DFT results

C on O's site near the interface of amorphous HfO2 on amorphous InGa3Zn2O8 (6.8 Å into the amorphous InGa3Zn2O8 from interface 2) was studied in HSE06 hybrid DFT (remark: one site in one model; one charge is only metastable; the glass itself may hold the carrier; this method missed its lab check), where its transition level above valence band of amorphous InGa3Zn2O8 (0/-1) equals 2.98 eV.
N-on-O substitutional defect near the amorphous Al₂O₃/amorphous InGa₃Zn₂O₈ heterointerface (mixed Ga/Zn coordination (2 Ga, 2 Zn), 2.5 Å inside a-InGa₃Zn₂O₈ from interface 1) was studied in r2SCAN meta-GGA (remark: one site in one model; one charge is only metastable; the glass itself may hold the carrier; includes a wider rearrangement of the stack; not converged with the cell's size; an unsure charge correction; the same calculation in HSE06 missed its lab check), where its transition level above valence band of amorphous InGa3Zn2O8 (+5/+4) equals 2.11 eV.